First-principles data

crystal, space group, case, method, remark, result
"decomposition SiH2I* → SiHI* + H* over Si-terminated PtSi(011), indexed with b < a < c", -, -, harmonic transition-state theory on r2SCAN+rVV10//rev-vdW-DF2, the same calculation in rev-vdW-DF2 missed its lab check on barriers, log10 of the forward rate coefficient in s⁻¹ at 200 °C 6.1; log10 of the forward rate coefficient in s⁻¹ at 300 °C 7.2; log10 of the forward rate coefficient in s⁻¹ at 400 °C 8.0; log10 of the backward rate constant in site⁻¹ s⁻¹ at 300 °C and unit coverages 4.6
"TiN (100), bare", -, "reaction [CH3O]* + Hf(NMe2)4 → NMe2* + [CH3O]Hf(NMe2)3 (Hf(NMe2)4 = tetrakis(dimethylamido)hafnium) at a full inhibitor layer of trimethoxy(propyl)silane (bound by Si(nPr)(OMe)3 → SiC5H13O2* + CH3O*; 1.7 per nm²), less one molecule per cell,, at a gas pressure of 10 Pa, in a 1.78 nm² simulation cell", transition-state theory on r2SCAN+rVV10, "not checked against measurements; from a constrained structure, not a true saddle; its electronic state is in doubt; the constraint may raise the top; the products lie above the transition state; with estimated vibrations", "kB T² d ln k/dT for the reaction from the adsorbed state at 250 °C 0.23 eV; lg(A/s⁻¹) for the forward reaction of the adsorbed reactant, T = 250 °C 7.8; log10(k/s⁻¹) from the adsorbed state at 250 °C 5.6; log10 of the probability of reaction per gas-surface collision at 250 °C -4.0"
wurtzite-structure AlN with 16.7% of its cation sites occupied by Nd, -, "zero stress, one Al40Nd8N48 special quasirandom structure (SQS), single-domain", r2SCAN+rVV10, not checked against measurements, "piezoelectric coefficient e33 1.32 C/m2; piezoelectric coefficient e31 -0.62 C/m2; piezoelectric coefficient e15 -0.48 C/m2; effective piezoelectric stress coefficient e31,f of a clamped film -1.08 C/m2"
the reaction CoCp2* + O* → Co(cyclo[CCHCHCHCH])(Cp)* + OH* on Co(0001), -, -, rev-vdW-DF2, -, "dTS(C-H), breaking bond 1.43 angstrom; H–O distance in the transition state, forming bond 1.30 angstrom; magnitude of the TS imaginary frequency with the slab atoms held fixed 1451 cm-1; transition-state net Bader charge of the adsorbate -0.67 e; E_ZPE(TS) − E_ZPE(IS) -0.16 eV"
the gas-phase reaction SnCl3(OiPr) → SnCl3 + OiPr, -, -, ωB97M(2)//PBE0-D3(BJ), not checked against measurements, bond dissociation energy at 298 K (as an enthalpy) 322.5 kJ mol⁻¹
gas-phase reaction AsH2(OH) → AsH + H2O, -, -, PBE0-D3(BJ), not checked against measurements; the products need a change of spin, "HTS − H_reactants at 298 K, single step 211.7 kJ mol⁻¹; one-step entropy change on activation at 298 K and 1 bar 6 J/(mol K)"
methylated amorphous SiO2 with 2.8 Si-CH3/nm² and 1.4 OH/nm² (model of SiOCH), -, "reaction [CH3O3S]* + Ru(tmm)(CO)3 → [CH3O3S]Ru(tmm)(CO)2* + CO (Ru(tmm)(CO)3 = tricarbonyl(trimethylenemethane)ruthenium) at a full inhibitor layer of methanesulfonic acid (bound by MeSO3H + OH* → CH3SO3* + H2O; 0.7 per nm²), at a gas pressure of 10 Pa, in a 1.45 nm² simulation cell", transition-state theory on optB88-vdW//r2SCAN+rVV10, not checked against measurements; an unconfirmed saddle; one patch of a glass that a learned potential made; the slab may have a lower form; with estimated vibrations, "log10 of the site-normalized net reaction rate in s⁻¹ at 150 °C, with competing channels neglected -15.8; log10 of the site-normalized net reaction rate in s⁻¹ at 250 °C, with competing channels neglected -12.9; log10 of the site-normalized net reaction rate in s⁻¹ at 350 °C, with competing channels neglected -10.9"
S at the coincidence interface of Rh(111) with O-terminated α-quartz SiO2(0001), -, "substituting on the most compressed Rh site, one solute atom per 0.81 nm², matched at 13:4 surface cells, rotated by 13.9°, SiO2 strained by -1.5% and -1.5%", DFT-r2SCAN, "not checked against measurements; an idealized interface, with no sites tried inside the SiO2", segregation energy from substitutional solution in bulk rhodium (negative when the solute is bound) -0.67 eV
amorphous oxide with a metal composition of In:Ga:Zn = 3:2:1, -, "In atom (with a share of the trapped electrons; neighbours O at 2.11, 2.12, 2.23 and 2.63 Å; nearest metal In at 2.86 Å; 2.5 Å from the defect) at an O vacancy holding one H (charge -1; as H on metal; the missing O was bonded to 2 In and 1 Zn; nearest metals In at 2.0 Å, Zn at 2.3 Å, In at 2.5 Å, Ga at 2.8 Å and Ga at 3.4 Å)", HSE06 on r2SCAN geometries, "such values missed their lab check, which had only other elements; a learned potential made the glass; it may ionize in a larger cell; metals trap two of the electrons, and in HSE06 such forms are almost never as stable as charge +1", ¹¹⁵In quadrupolar coupling constant C_Q -352 MHz; electric-field-gradient (EFG) asymmetry η 0.58
platinum thallium arsenide (Pt5TlAs), P4/mmm, at the r2SCAN equilibrium geometry, DFT-PBEsol, -, G/A (ballistic) across (001) 0.228 ×10¹⁵ S/m²; G/A (ballistic) across (100) 0.181 ×10¹⁵ S/m²; G/A (ballistic) across (110) 0.193 ×10¹⁵ S/m²; G/A (ballistic) across (101) 0.206 ×10¹⁵ S/m²; G/A (ballistic) across (111) 0.204 ×10¹⁵ S/m²
amorphous InGaZnO4 cooled from the melt at 270 K/ps, -, "O atom (bonded to 2 In and 1 Ga; 2.76 Å from the defect) at an O vacancy holding one H (charge -1; as H on metal; the missing O was bonded to 2 In, 1 Ga and 1 Zn; nearest metals In at 1.9 Å, Ga at 1.9 Å, Zn at 2.0 Å, In at 2.7 Å and Ga at 3.6 Å)", LAK on r2SCAN geometries, "such values missed their lab check; a learned potential made the glass; it may ionize in a larger cell; metals trap two of the electrons, and in HSE06 such forms are almost never as stable as charge +1", oxygen-17 quadrupolar coupling C_Q 6.02 MHz
elementary step *SiN → *N + *Si on the Al-terminated (100) surface of RuAl, -, -, harmonic transition-state theory on rev-vdW-DF2, this method missed its lab check on barriers, log10 of the forward rate coefficient in s⁻¹ at 200 °C -0.7; log10 of the forward rate coefficient in s⁻¹ at 300 °C 1.7; log10 of the forward rate coefficient in s⁻¹ at 400 °C 3.4; log10 of the backward rate constant in site⁻¹ s⁻¹ at 300 °C and unit coverages 3.3
reaction RhH(PF3)4(g) + 9/4 O2(g) → Rh(s) + 4 POF3(g) + 1/2 H2O(g), -, -, CCSD(T) with measured sublimation enthalpies, -, enthalpy of reaction at 298 K -11.92 eV
"rearranged form of bare monoclinic HfO2(001), after replacing 0.9 O per nm² by S", -, 1.05 nm² surface cell, HSE06//r2SCAN+rVV10, -, vacuum-referenced VBM of the slab's upper half -7.71 eV; E_LUMO − E_vac for the upper half of the slab -3.04 eV
a 4-atom Rh cluster on bare rutile TiO2(110), -, lowest heaped or upright form, r2SCAN+rVV10, depends on the slab's thickness, "shortest Rh-Rh distance in the cluster 2.44 angstrom; nearest-neighbour distance to surface O 2.06 angstrom; Σq_Bader over the cluster atoms 0.60 e; μ_spin(cluster), Hirshfeld 2.0 Bohr magnetons; adhesion energy from a single-point free-cluster reference at the supported geometry (positive if bound) 5.31 eV"
diamond-cubic Ge, Fd-3m, "N on Ge's site, charge -1, no free-carrier scattering, 1e20 defects/cm³", r2SCAN + T-matrix and Boltzmann transport, this method missed its lab check on dopants that give free carriers; sensitive to a small gap between the defect's levels, average phonon-defect scattering rate at 0.5 THz due to force-constant changes only 0.051 ns⁻¹; average phonon-defect scattering rate at 1 THz due to force-constant changes only 0.90 ns⁻¹; average phonon-defect scattering rate at 1.5 THz due to force-constant changes only 5.9 ns⁻¹; average phonon-defect scattering rate at 2 THz due to force-constant changes only 25 ns⁻¹; average phonon-defect scattering rate at 3 THz due to force-constant changes only 24 ns⁻¹; average phonon-defect scattering rate at 4 THz due to force-constant changes only 52 ns⁻¹